DFT results

wurtzite AlN [P63mc], Sc_{Al}–V_{N} complex, charge +2, spin 1/2, about Cs symmetry, nucleus: Al with 3 N at 1.82 to 1.84 Å, 3.43 Å from the atom with the most spin / HSE06 (remark: the isotropic part lacks core polarization) / ²⁷Al isotropic hyperfine coupling constant -8.15 MHz / ²⁷Al dipolar hyperfine coupling b (A∥ = a_iso + 2b) 1.85 MHz
corundum (Al2O3), Re_{Al}, charge +2, spin 1, about C1 symmetry, nucleus: Al with 6 O at 1.81 to 2.05 Å, 2.9 Å from the atom with the most spin / r2SCAN on HSE06 geometries (remark: the isotropic part lacks core polarization) / ²⁷Al isotropic hyperfine coupling constant 9.18 MHz / ²⁷Al dipolar hyperfine coupling b (A∥ = a_iso + 2b) 0.94 MHz
monoclinic ZrO2, Al_{Zr}–Ga_{Zr} complex, charge -1, spin 1/2, about C1 symmetry, nucleus: Al with 6 O at 1.88 to 2.04 Å, part of the defect, 1.94 Å from the atom with the most spin / DD-PBE0 on HSE06 geometries (remark: this charge is never the stable one; the isotropic part lacks core polarization) / ²⁷Al isotropic hyperfine coupling constant -23.1 MHz / ²⁷Al dipolar hyperfine coupling b (A∥ = a_iso + 2b) 1.06 MHz
HfZrO4 [Pc], Al on Zr's site next to Ti on Hf's site, polar orthorhombic phase, Hf and Zr in alternate (001) planes, charge 0, spin 1/2, about C1 symmetry, nucleus: Al with 6 O at 1.92 to 1.98 Å, part of the defect, 1.97 Å from the atom with the most spin / r2SCAN on HSE06 geometries (remark: a lower, rearranged state exists; the isotropic part lacks core polarization) / ²⁷Al isotropic hyperfine coupling constant -22.8 MHz / ²⁷Al dipolar hyperfine coupling b (A∥ = a_iso + 2b) 0.76 MHz
4H-SiC, Al_{Si}–Sc_{Si} complex, 4H polytype, charge -1, spin 1/2, on the hexagonal site of Si and the quasi-cubic site of Si, about Cs symmetry, nucleus: Al with 4 C at 1.95 to 1.99 Å, part of the defect, 1.99 Å from the atom with the most spin / DD-PBE0 on HSE06 geometries (remark: the isotropic part lacks core polarization) / ²⁷Al isotropic hyperfine coupling constant -23.3 MHz / ²⁷Al dipolar hyperfine coupling b (A∥ = a_iso + 2b) 2.09 MHz